the gas-phase ion-pair formation e⁻ + Ir(hfac)(CO) → Ir(hfac)⁻ + CO⁺ + e⁻, hfac: hexafluoroacetylacetonato
functional: PBE0-D3(BJ)//ωB97X-D3(BJ)
remark: not checked against measurements
thermodynamic energy threshold E_thr at 0 K: 15.32 eV

gas-phase ion-pair formation e⁻ + HNEt2 → CH3CH2NHCH2⁺ + CH3⁻ + e⁻, parent molecule: diethylamine
functional: PBE0-D3(BJ)//ωB97X-D3(BJ)
remark: not checked against measurements
thermodynamic energy threshold E_thr at 0 K: 9.22 eV

gas-phase DEA reaction IrO₂F₂ + e⁻ → IrOF₂ + O⁻
functional: r²SCAN-D4//ωB97X-D3(BJ)
remark: not checked against measurements
thermodynamic energy threshold E_thr at 0 K: 2.24 eV

gas-phase dissociative electron attachment e⁻ + PH2(tBu) → PH(tBu) + H⁻
functional: CCSD(T)//ωB97X-D3(BJ)
remark: not checked against measurements
thermodynamic energy threshold E_thr at 0 K: 2.73 eV

gas-phase dissociative electron attachment e⁻ + 4-NCC6H4NH2 → C6H6N⁻ (SMILES Nc1cc[c]cc1) + CN, parent molecule: 4-aminobenzonitrile
functional: r²SCAN-D4//ωB97X-D3(BJ)
remark: not checked against measurements
thermodynamic energy threshold E_thr at 0 K: 5.02 eV

electron-induced loss of a singly charged hydrogen cation from gas-phase SiHClBrI leaving neutral SiClBrI and 2 free electrons
functional: r²SCAN-D4//ωB97X-D3(BJ)
remark: not checked against measurements
thermodynamic energy threshold E_thr at 0 K: 17.10 eV

Cl⁻ + Ti(NH₃)⁺ ion-pair channel of gas-phase TiCl(NH₃) under electron impact
functional: ωB97M-V//ωB97X-D3(BJ)
remark: not checked against measurements; a ground state's spin is unsure
thermodynamic energy threshold E_thr at 0 K: 6.42 eV

the gas-phase dissociative ionization e⁻ + HfF3(NMe2) → HfF3⁺ + NMe2 + 2 e⁻
functional: r²SCAN-D4//ωB97X-D3(BJ)
remark: not checked against measurements
thermodynamic energy threshold E_thr at 0 K: 11.95 eV

the gas-phase ion-pair formation e⁻ + Ti(OMe)3 → Ti(OMe)2⁺ + OCH3⁻ + e⁻
functional: r²SCAN-D4//ωB97X-D3(BJ)
remark: not checked against measurements
thermodynamic energy threshold E_thr at 0 K: 9.50 eV

gas-phase dissociative ionization e⁻ + Ge(NHMe)(NEtMe) → Ge(NHMe) + NEtMe⁺ (rearranged) + 2 e⁻
functional: B2GP-PLYP-D3(BJ)//ωB97X-D3(BJ)
remark: not checked against measurements
thermodynamic energy threshold E_thr at 0 K: 8.25 eV

reaction SeBr(NH₂)(g) + e⁻ → SeBr(g) + NH₂⁻(g)
functional: ωB97M-V//ωB97X-D3(BJ)
remark: not checked against measurements
thermodynamic energy threshold E_thr at 0 K: 1.84 eV

gas-phase dissociative ionization e⁻ + Ru(allyl)I(CO)2 → Ru(allyl)(CO)2 + I⁺ + 2 e⁻
functional: ωB97M-V//ωB97X-D3(BJ)
remark: not checked against measurements; includes a large, rough spin-orbit shift
thermodynamic energy threshold E_thr at 0 K: 12.37 eV

reaction ZrClI(g) + e⁻ → ZrCl⁻(g) + I(g)
functional: PBE0-D3(BJ)//ωB97X-D3(BJ)
remark: not checked against measurements
thermodynamic energy threshold E_thr at 0 K: 2.90 eV

H⁻ + LaCl₂⁺ ion-pair channel of gas-phase LaHCl₂ under electron impact
functional: PBE0-D3(BJ)//ωB97X-D3(BJ)
remark: not checked against measurements
thermodynamic energy threshold E_thr at 0 K: 8.13 eV

gas-phase ion-pair formation e⁻ + BMe2(PH3) → BMe(PH3)⁺ (rearranged) + CH3⁻ + e⁻
functional: CCSD(T)//ωB97X-D3(BJ)
remark: not checked against measurements; a structure keeps a stray imaginary mode
thermodynamic energy threshold E_thr at 0 K: 9.60 eV

gas-phase dissociative ionization e⁻ + Rh(acac)2 → Rh(acac) + acac⁺ (rearranged) + 2 e⁻, acac: acetylacetonato
functional: B2GP-PLYP-D3(BJ)//ωB97X-D3(BJ)
remark: not checked against measurements; a ground state's spin is unsure
thermodynamic energy threshold E_thr at 0 K: 12.51 eV